Calculated properties

gaseous Al(Me-amd)(C2H5)2 (10 Pa in 100 Pa of N2, Me-amd: N,N'-dimethylacetamidinate) was studied in unimolecular rate theory on CCSD(T)//PBE0-D3(BJ) (remark: the same calculation in ωB97M-V missed its lab check on main-group rates), where its log₁₀ of the overall single-step unimolecular decomposition rate (s⁻¹) at 400 °C equals -2.9.